## wurtzite GaN with Sr on 25% of the cation sites and Si on 25% of the cation sites, stress-free, one quasi-random Ga24Sr12Si12N48 cell
PBEsol results
remark: not checked against measurements; functionals disagree widely
kt^2: 1.0 %

## strontium- and hafnium-codoped wurtzite GaN, with 8.33% and 8.33% of cation sites occupied, respectively, stress-free, one quasi-random Ga40Sr4Hf4N48 cell
HSE06 results
remark: not checked against measurements
kt^2: 2.5 %

## wurtzite Zn0.67Mg0.33O with scandium substituted on 12.5% of cation sites and a compensating cation-vacancy concentration of 6.25% of cation sites, stress-free, one quasi-random Zn23Mg16Sc6O48 cell
HSE06 results
remark: not checked against measurements; functionals disagree widely
kt^2: 27.8 %

## strontium- and zirconium-codoped wurtzite GaN, with 8.33% and 8.33% of cation sites occupied, respectively, stress-free, one quasi-random Ga40Sr4Zr4N48 cell
PBEsol results
remark: not checked against measurements
kt^2: 2.4 %